When a surface Co atom (bonded to 9 Co, and to Ga of the adsorbate; level with the adsorbate-free surface's top heavy atom; one of 3 alike) beside the adsorbed product of the step GaMe3 → GaMe2* + Me* on bare Co(0001) (coverage 1.19 per nm²) is calculated with r²SCAN+rVV10 (remark: the product may have lower forms), the smallest bonded Co–Co distance is 2.41 Å, the length of the longest cobalt–cobalt bond is 2.50 Å and the length of the Co-Ga bond to the adsorbed species is 2.48 Å.